Computed values

crystal; space group; case; functional; remark; result; measured
NbTaLiNaO₆; R3; -; LDA; -; calculated band gap 3.18 eV; -
Zr₂HfN₃; C2/m; (010) facet, d_slab = 4.8 Å; r²SCAN; doubtful: it includes the strain energy of another functional's geometry; surface formation energy 3.03 J/m^2; -
BiCuOTe; P4/nmm; (100) facet, d_slab = 8.0 Å; GGA-PBE; -; surface formation energy 0.27 J/m^2; -
Bi₄Te₅S; -; sheet; GGA-PBE; -; heat of formation -0.23 eV per atom; -
Mo₂Ta; Fmmm; (110) facet, d_slab = 6.6 Å; GGA-PBE; -; N(E) within ~0.2 eV of E_F 1.127 states/eV per atom; -
Al₂CuIr; Cmme; Cd_Al (12-fold site), at a (010) biaxial strain of +1.2% (ordered structure's axes), site fraction 1/16; GGA-PBEsol; -; N(E) within ~0.4 eV of E_F 0.089 states/eV per atom; -
ZnCd₂MgS₄; P3m1; Va_Mg[0], relative to the pure elements, supercell of 32 atoms; GGA-PBEsol; -; defect formation energy 5.69 eV; -
NbWSe4; Cm; -; PBE+D3(BJ); -; calculated band gap 0.00 eV; -
ZnSiAsSb; R3m; (11-20) facet, d_slab = 8.2 Å; GGA-PBEsol; -; "avg. NN distance r_NN 2.398 Å; slab thickness between the outermost nuclei 6.893 Å; shortest nearest-neighbor distance 2.258 Å"; -
Fe; Fm-3m; (111) surface, 3.9 Å film; GGA-PBEsol; doubtful; surface formation energy 2.90 J/m^2; Fe (phase not stated): mean surface energy = 2 J/m² (at elevated temperature)
Ga₃P₂As; P3m1; (11-20) facet, d_slab = 7.9 Å; GGA-PBEsol; -; electron affinity 4.12 eV; -
AlGa₃N₂As₂; Cmm2; Va_Ga[0] (site 2 of 2), relative to the pure elements, supercell of 32 atoms; RPBE; doubtful: it includes the strain energy of another functional's geometry; defect formation energy 0.45 eV; -
Sb₂STe₂; R3m; -; PBE0@PBE; -; calculated band gap 1.08 eV; -
Sc₂YLaO₆; R3; -; SevenNet-0 (machine-learned potential); -; atomic volume 14.9 A^3/atom; -
SrBa₃F₄I₄; -; sheet; MACE-MPA-0 (machine-learned potential); doubtful: the cell and its end members may not have kept one structure; ΔE_mix vs. isostructural 2D SrFI and 2D BaFI 6.844 meV atom⁻¹; -
MgSeO₄ (magnesium selenate); Cmcm; Nb_Se, 1/6 substitution; r²SCAN; -; "total spin magnetic moment of the cell 1 μ_B; largest single-site spin moment (m_max) 0.300 μ_B"; -
NiFeB₂; Pmn2₁; (100) facet, d_slab = 9.2 Å; GGA-PBEsol; doubtful; workfunction 5.18 eV; -
Sn₃S₄Se₂; C2/m; -; SevenNet-0+D3(BJ) (machine-learned potential); without LO-TO splitting; highest phonon wavenumber at q = 0 (without LO–TO splitting) 277 1/cm; -
Co; Fm-3m; -; PW91; -; total magnetic moment per atom 1.60 μB/atom; saturation moment per atom = 1.7 μB (fcc, bulk phase value)
SiO₂ (silicon(IV) oxide); R32; (10-10) facet, d_slab = 9.3 Å; WC; -; calculated band gap 4.36 eV; bulk SiO2 (amorphous): band gap = 8.9 eV (approximate)
MnP (manganese monophosphide); -; (100) film, approximately 8 Å thick, with Te on the outermost P sites; LDA; -; "N(E) within ~0.2 eV of E_F 0.785 states/eV per atom; DOS spin polarization near E_F -36.68 %; largest single-site spin moment (m_max) 2.901 μ_B"; -
ZrB₁₂ (zirconium dodecaboride); Fm-3m; (001) facet, d_slab = 7.4 Å; GGA-PBE; doubtful: it includes the strain energy of another functional's geometry; surface formation energy 3.82 J/m^2; -
Ca₅Ba₂; C2/m; -; GGA-PBEsol; -; calculated band gap 0.00 eV; -
Na₂H₆SeSO₁₀; P1; -; LDA; -; m_e* 0.79 mₑ; -